{"formula": "bare monoclinic ZrO2(-111)", "case": "surface Zr atom (bonded to 6 O, and to F of the adsorbate; 1.6 Å below the adsorbate-free surface's top heavy atom; one of 3 alike) beside the adsorbed product of the step WF5* → WF4* + F* (earlier: WF6 dissociates at its bond to F), coverage 0.75 per nm²", "xc": "PBEsol ΔSCF on r2SCAN+rVV10 geometries", "remark": "its lab check passed, but had no case like this; its calibration, in a metal, may not carry over; the product may have lower forms; less sure for a transition metal in a compound", "E_B(Zr 3d5/2) (adsorbate-free surface E_vac = 0, calibrated to one experimental line) [eV]": 186.71}
{"formula": "hydroxylated (0001) surface of α-Al2O3 with a bridging OH density of 15.3 nm⁻²", "case": "Zr atom (in Cl2Zr; bonded to 2 Cl, and to 3 O of the surface) of the adsorbed product of the step O-H* + O-ZrCl3* → (O)2ZrCl2* + HCl (earlier: ZrCl4 binds at O-H and loses Cl as HCl), coverage 0.73 per nm²", "xc": "PBEsol ΔSCF on r2SCAN+rVV10 geometries", "remark": "its lab check passed, but had no case like this; its calibration, in a metal, may not carry over; the product may have lower forms; less sure for a transition metal in a compound", "E_B(Zr 3d5/2) (adsorbate-free surface E_vac = 0, calibrated to one experimental line) [eV]": 185.55}
{"formula": "α-cristobalite SiO2(101) slab terminated by 2.4 Me3SiO and 2.4 OH groups per nm² of surface", "case": "Zr atom (in a molecule with no bond to the surface; bonded to 4 N) of intact adsorbed Zr(NEtMe)4, coverage 0.61 per nm²", "xc": "PBEsol ΔSCF on r2SCAN+rVV10 geometries", "remark": "its lab check passed, but had no case like this; one of several forms of this termination; its calibration, in a metal, may not carry over; less sure for a transition metal in a compound", "E_B(Zr 3d5/2) (adsorbate-free surface E_vac = 0, calibrated to one experimental line) [eV]": 184.24}
{"formula": "hydroxylated monoclinic HfO2(-111), with 2.3 terminal OH and 2.3 bridging OH per nm²", "case": "Zr atom (in C4H13N2OZr; bonded to O and 2 N, and to 2 O of the surface) of the adsorbed product of the step O-Zr(NMe2)3* + H2O → O-Zr(NMe2)2(OH)* + HNMe2 (earlier: Zr(NMe2)4 binds at O-H and loses NMe2 as HNMe2), coverage 0.76 per nm²", "xc": "r2SCAN ΔSCF on r2SCAN+rVV10 geometries", "remark": "its lab check passed, but had no case like this; its calibration, in a metal, may not carry over; the product may have lower forms; less sure for a transition metal in a compound", "E_B(Zr 3d5/2) (adsorbate-free surface E_vac = 0, calibrated to one experimental line) [eV]": 186.19}
{"formula": "NH2/NH-terminated β-Si3N4(0001) with 6.0 NH2 nm⁻² and 6.0 NH nm⁻²", "case": "Zr atom (in C6H18N3Zr; bonded to 3 N, and to 2 N of the surface) of the adsorbed product of the step N-Zr(NEtMe)3* + NH3 → N-Zr(NH2)(NEtMe)2* + HNEtMe (earlier: Zr(NEtMe)4 binds at N-H and loses NEtMe as HNEtMe), coverage 0.67 per nm²", "xc": "HSE06 ΔSCF on r2SCAN+rVV10 geometries", "remark": "its lab check passed, but had no case like this; its calibration, in a metal, may not carry over; the product may have lower forms; less sure for a transition metal in a compound", "E_B(Zr 3d5/2) (adsorbate-free surface E_vac = 0, calibrated to one experimental line) [eV]": 184.16}